Simulation summary

r2SCAN molecular dynamics predicts that a recoiling N atom in BN in F-43m (bonded to 4 B, 184-atom cell at 0 K, kicked along [0.17 -1 0.01], 48° from pointing at a bonded neighbour, on a line that passes 0.6 Å from the N atom 3.6 Å ahead, one trajectory after a recoil of 29.7 eV) has a number of surviving B vacancies of 0.00, a number of surviving N vacancies of 1, a residual misplaced atom count (interstitial, shifted or anti-site) of 2, a number of atoms that replaced another atom of the same element of 0.00 and a final PKA displacement of 3.0 Å.